First-principles data

| crystal | system | method | remark | energy released on binding a free H atom, with the defect in charge state +2 both before and after [eV] | energy released on binding a free H atom, with the defect in charge state +1 both before and after [eV] | energy released on binding a free H atom, with the defect in charge state 0 both before and after [eV] |
|---|---|---|---|---|---|---|
| C_O with added H near the a-HfO2/a-InGaZnO4 interface | 3.1 Å into the a-InGaZnO4 from interface 1 | HISS | one site in one model; includes a wider rearrangement of the stack; its depth differs with its charge; not checked against measurements | 1.29 | 4.17 | 2.87 |